Computed values

When a statistically disordered mixed crystal of GdAl$_x$Sc$_{1-x}$O$_3$ (x = 0.625) [Pnma] is calculated with r²SCAN, the formation enthalpy is -3.63 eV atom⁻¹.
When Y$_2$MgZn$_4$ (100) [C2/m] (top layer Zn, then YZn) is calculated with r²SCAN, the vacuum work function is 3.65 eV.